Task: estimate the HSE06 on r²SCAN geometries result for an O atom (bonded to 2 In and 2 Ga at 1.84 to 2.44 Å) in InGaZnO<sub>4</sub> (amorphous, low density, 5.24 g/cm³) (quenched sample no. 8, free of defects) (remark: such values missed their lab check; a learned potential made the glass).
Answer: C_Q(¹⁷O) 3.84 MHz